{"formula": "SiCl4/Si-terminated NiSi2(111) with an Cl precoverage of 8.7 nm⁻²", "case": "1.15 nm² cell", "xc": "rev-vdW-DF2", "remark": "this method missed its lab check on clean surfaces; the surface itself rearranges", "adsorption energy (negative values indicate binding) [eV]": -0.34, "change in adsorbate binding energy from the clean surface (positive = weakened, negative = strengthened) [eV]": 0.07}
{"formula": "MoO2F2 on Zn/Mo(110) at an Zn precoverage of 14.3 atoms/nm²", "case": "1.12 nm² cell", "xc": "rev-vdW-DF2", "remark": "this method missed its lab check on clean surfaces", "adsorption energy (negative values indicate binding) [eV]": -1.12}
{"formula": "N2 adsorbed on fluorinated rutile TiO2(110) with 5.2 terminal and 5.2 bridging F per nm²", "case": "coverage 0.87 per nm², intact", "xc": "rev-vdW-DF2//r²SCAN+rVV10", "remark": "not checked against measurements; depends on the slab's thickness; the surface is metastable, as it has a lower form", "E_ads (negative for stable adsorption) [eV]": -0.09}
{"formula": "HN(CH3)2 adsorbed on Al-terminated γ-TiAl(110) precovered with 17.5 Al per nm²", "case": "1.37 nm² cell", "xc": "rev-vdW-DF2", "remark": "this method missed its lab check on clean surfaces", "adsorption energy (negative values indicate binding) [eV]": -1.11, "change in adsorbate binding energy from the clean surface (positive = weakened, negative = strengthened) [eV]": 0.05}
{"formula": "SiH2Cl2 adsorbate on fluorinated MgO(111), σ(bridging F) = 13.1 nm⁻²", "case": "coverage 1.09 per nm², intact", "xc": "HSE06-D3//r²SCAN+rVV10", "remark": "not checked against measurements", "E_ads (negative for stable adsorption) [eV]": -0.46}
{"formula": "Al(iPr-amd)(CH3)2 adsorbed on Al/Cu-terminated η2-CuAl(001) (axes b < c < a)", "case": "iPr-amd: N,N'-diisopropylacetamidinate", "xc": "r²SCAN+rVV10//rev-vdW-DF2", "remark": "the same calculation in rev-vdW-DF2 missed its lab check", "adsorption energy (negative values indicate binding) [eV]": -1.31, "formation energy ΔEf with respect to solid aluminum and gaseous CH4, NH3 and H2 [eV]": 6.34}
{"formula": "DEZ on clean ZrN(100)", "case": "coverage 0.73 per nm², intact", "xc": "r²SCAN+rVV10", "remark": "this method missed its lab check", "E_ads (negative for stable adsorption) [eV]": -1.72}
{"formula": "EtOH adsorbed on GaN(0001), with three F for every four top Ga atoms", "case": "coverage 0.95 per nm², intact", "xc": "ωB97M-V//r²SCAN+rVV10", "remark": "not checked against measurements; the slab has an unscreened polarization field; a bond of the surface opens", "E_ads (negative for stable adsorption) [eV]": -2.05}